When Pt7Ru8FeVSc15 (R3m) is calculated with r²SCAN, the ΔEf is -0.88 eV atom⁻¹.
When CuAgGeS3 (Cc) is calculated with r2SCAN+rVV10, the net magnetic moment μ is 0.00 Bohr magnetons per atom.
When GaIn3O6 (Cm) is calculated with HSE, the calculated smallest valence-to-conduction band separation at the same k-point is 2.88 eV and the calculated band-gap energy (incl. SOC) is 2.84 eV.
We ran r²SCAN on Mo3CrSi8 (P4/mmm) and found that its crystallographic density Dx is 6.02 g/cm3, its E_hull (compound itself excluded from the hull) is 22 meV/atom, its E_coh per atom is 5.21 eV atom⁻¹ and its density of states at the Fermi level is 0.07 per eV per atom.
When Li9MoN5 (I-4) is calculated with r²SCAN, the crystallographic density Dx is 2.63 g/cm3, the E_hull (compound itself excluded from the hull) is 16 meV/atom and the E_coh per atom is 3.65 eV atom⁻¹.
We ran r²SCAN on UHgO4 (R-3m) and found that its crystallographic density Dx is 10.65 g/cm3 and its E_coh per atom is 5.13 eV atom⁻¹.
When CdCa3Se3S (Pm-3m) is calculated with r2SCAN+rVV10, the cell volume per atom is 24.3 Å^3/atom.
We ran r2SCAN+rVV10 on MgTe2 (Pnnm) and found that its total (electronic + ionic) dielectric constant ε0 for screening of a point charge is 12.1.
We ran r²SCAN on the Mo2Nb4Na2O17(0001) surface (P321) and found that its E_surf is 0.33 J m⁻².
We ran r²SCAN on the (131) surface of LaRh2As (Cmcm) (remark: on (131), next to La and Rh) and found that its adsorption energy ΔE_ads of CH4 dissociated into neighboring fragments, calculated with r2SCAN is -0.19 eV.
We ran r²SCAN on NaBeN (I41/acd) and found that its net magnetic moment μ is 0.00 Bohr magnetons per atom.
When U2CaSrO8 (C2/m) is calculated with r²SCAN, the cell volume per atom is 13.2 Å^3/atom.
We ran r2SCAN+rVV10 on Sr2GaAl (P63/mmc) and found that its cell volume per atom is 35.0 Å^3/atom.
When NiCuGa3 (P3m1) is calculated with RPBE (remark: relaxed again to a volume 8% larger than its try's), the energy of adsorption of CO (GGA-RPBE) is -0.89 eV.
When the (001) surface of Ac5RuS4 (I4/m) is calculated with RPBE, the ΔE_N (RPBE) is -0.86 eV.
We ran GGA-PBEsol on the CrWSi(001) surface (I4/mmm) (no spin) and found that its E_surf is 1.67 J m⁻².